First-principles data

formula	space group	functional	density of states within about 0.4 eV of the Fermi level [states/eV per atom]	spin polarisation near the Fermi level [%]	largest spin moment on one atom [μB]
CoPtO3	Cmmm	DFT (r2SCAN)	0.259	-79.78	2.696